{"formula": "hafnium zirconate", "sg": "No. 7", "case": "O–H defect pair (O_i–H_i), polar orthorhombic phase, Hf and Zr in alternate (001) planes, charge 0, spin 1/2, about C1 symmetry, nucleus: Zr with 8 O at 2.08 to 2.25 Å, 2.23 Å from the atom with the most spin", "xc": "HSE06 hybrid DFT", "remark": "this charge is never the stable one; the isotropic part lacks core polarization", "Zr-91 spin-dipolar hyperfine constant A_dip (A∥ = A_iso + 2A_dip) [MHz]": 0.84}
{"formula": "amorphous Si3N4 with 4.3 NH2 and 4.3 NH per nm²", "case": "MoO2Cl2 adsorbed on a full inhibitor layer of benzoic acid (bound by PhCOOH + NH2* → C7H5O2* + NH3; 4.3 per nm²), less one molecule per cell,, 1.16 nm² cell", "xc": "transition-state theory on rev-vdW-DF2//r²SCAN+rVV10", "remark": "not checked against measurements; one patch of a glass that a learned potential made; the slab has a lower form; with estimated vibrations", "log10 of the molecular desorption rate constant in s⁻¹ at 250 °C": 12.8}
{"formula": "H-H bond scission in adsorbed H2 to give 2 H* on Mo(110) precovered by 10.7 O nm⁻²", "case": "1.12 nm² cell", "xc": "optB88-vdW//rev-vdW-DF2", "remark": "the same calculation in rev-vdW-DF2 missed its lab check on clean surfaces' barriers; the layer has a lower arrangement that the search missed", "activation energy (Ea) relative to the adsorbed reactant state [eV]": 0.19, "transition-state energy referenced to the vapour-phase reactant [eV]": 0.00, "TS energy shift, covered minus clean surface, gas-referenced [eV]": 0.27}
{"formula": "vacancy-compensated Y-doped ZrO2 in the antipolar Pbca structure, 6.25% Y on cation sites, 1.56% V_O on O sites", "case": "clamped to the polar phase's (001) plane at +2% biaxial strain, in its own lowest orientation, one quasi-random Zr30Y2O63 cell", "xc": "r²SCAN+rVV10", "remark": "not checked against measurements", "energy difference from the polar Pca2_1 film, E − E_film(Pca2_1) [meV per formula unit]": -17.8}